* Li2PbGeS4 (I-4): DFT (PBEsol) mean electron effective mass 0.92 electron masses
* rhombohedral rubidium germanium iodide, under biaxial strain of +3% in the (10$\bar{1}$0) plane: vdW-DF-cx (remark: doubtful: the k-mesh, or the interpolation on it, may be too coarse) mean electron effective mass 0.17 electron masses
* HfZrO4 (Pc): DFT (PBEsol) mean electron effective mass 1.87 electron masses
* tetragonal zirconium oxysulfide (P4/nmm), under biaxial strain of -3.6% in the (110) plane: DFT-LDA mean electron effective mass 0.39 electron masses
* 27R-silicon carbide: AM05 mean electron effective mass 0.39 electron masses [observed: SiC (α, wurtzite, P63mc): electron mass = 0.6 m_e]
* monoclinic In$_3$GaTeSe$_3$ (Pm), under biaxial strain of -0.75% in the (001) plane: r2SCAN+D3(BJ) mean electron effective mass 0.13 electron masses
* monoclinic SnGeSSe (Pm), under biaxial strain of +3% in the (001) plane: GLLB-SC (remark: doubtful) mean electron effective mass 0.38 electron masses
* orthorhombic LiC (Immm), under biaxial strain of -0.75% in the (100) plane: DFT-LDA mean electron effective mass 0.54 electron masses
* orthorhombic MgZn$_5$O$_6$ (C222), -1.5% strain applied along the [001] axis: r2SCAN+rVV10 mean electron effective mass 0.22 electron masses
* rhombohedral Pb$_2$ZrSnO$_6$ (R3m), at a pressure of 5 GPa: DFT-LDA mean electron effective mass 0.33 electron masses
* monoclinic Y$_3$Sc$_2$In$_3$N$_8$ (Cm): DFT-LDA mean electron effective mass 0.36 electron masses
* β-zirconium nitride chloride, -4.5% equibiaxial strain in (0001), other strain components zero: r2SCAN meta-GGA mean electron effective mass 0.70 electron masses
* GeSi3O8 (C2/m), +1% uniaxial strain along [001]: DFT (PBE) mean electron effective mass 0.42 electron masses
* GaB5N6 (P-62m), -1.6% biaxial strain in the (11-20) plane: rev-vdW-DF2 (remark: doubtful) mean electron effective mass 0.99 electron masses
* orthorhombic La$_2$NiO$_4$ (Fmmm), shear strain of +1.5% between the [110] and [001] directions: DFT (PBE) mean electron effective mass 0.59 electron masses
* trigonal Ge$_2$SbAsS$_5$ (P3m1): rev-vdW-DF2 mean electron effective mass 0.59 electron masses